Simulation summary

compound & symmetry & functional & result \\
\hline
TaAu$_3$Po$_4$ & P$\bar{4}$3m, No. 215 & r2SCAN+rVV10 & main component V$_{zz}$ of the EFG tensor at Ta 0.00 ×10²¹ V/m²; main component V$_{zz}$ of the EFG tensor at Po -24.8 ×10²¹ V/m²; η$_Q$(Po) 0.00 \\
TlAsF$_6$ & R$\bar{3}$, No. 148 & r2SCAN & main component V$_{zz}$ of the EFG tensor at F 19.6 ×10²¹ V/m²; η$_Q$(F) 0.08 \\